Computed values

compound & space group & case & method & result \\
\hline
Co$_{2}$Ni$_{3}$Pd$_{3}$ & P2/m & under uniaxial strain of -2% in the [010] direction & GGA-PBEsol & lattice constant a 4.435 Å; lattice constant b 2.561 Å; lattice constant c 8.624 Å; density 10.61 g/cm³; mean distance to the nearest neighbour 2.515 Å; shortest distance from Ni to its first shell of neighbours 2.483 Å \\
SrCaMg$_{2}$Zn$_{2}$Ge$_{4}$ & C222 & under uniaxial strain of -2% in the [001] direction & r²SCAN & lattice constant a 6.214 Å; lattice constant b 11.15 Å; lattice constant c 6.038 Å; density 4.742 g/cm³; mean distance to the nearest neighbour 2.728 Å; shortest distance from Ca to its first shell of neighbours 3.275 Å \\